Calculated properties

At the r²SCAN+rVV10 level, iPrOH adsorbed on α-cristobalite SiO2(101) with 4.9 single silanols per nm² (coverage 0.61 per nm², intact) shows a shortest H···O hydrogen-bond distance (surface O-H donor) of 1.75 angstrom, a largest change in C-O bond length on adsorption of 0.017 angstrom and a largest change in O-H bond length on adsorption of 0.017 angstrom. At the r²SCAN+rVV10 level, SiMe3(NMe2) adsorbed on TiN(111), with a full layer of O in the places of the next N, and H on one O in three (coverage 1.08 per nm², intact) (remark: an idealized termination) shows a shortest O-H···N hydrogen bond length, from surface H to acceptor N of 1.49 angstrom, a largest change in Si-N bond length on adsorption of 0.052 angstrom, a largest change in C-N bond length on adsorption of 0.024 angstrom and a largest change in Si-C bond length on adsorption of -0.014 angstrom. According to r²SCAN+rVV10, HF adsorbed on hydroxylated wurtzite ZnO(10-10), with 3.0 terminal OH, 3.0 bridging OH and 3.0 H2O per nm² (coverage 0.75 per nm², intact) (remark: at best metastable, as a reacted form is lower in r2SCAN+rVV10) has a minimum H-bond length, adsorbate F-H···O (H···acceptor distance) of 1.30 angstrom and a largest change in F-H bond length on adsorption of 0.139 angstrom. At the r²SCAN+rVV10 level, O₃ on β-Si₃N₄(0001) (6.0 F/nm², 6.0 NH/nm²) (coverage 0.67 per nm², intact) (remark: the gap nearly closes, so it's sensitive to the cell and method) shows a shortest N-H···O hydrogen bond length, from surface H to acceptor O of 2.22 angstrom and a largest change in oxygen-oxygen bond length on adsorption of 0.011 angstrom.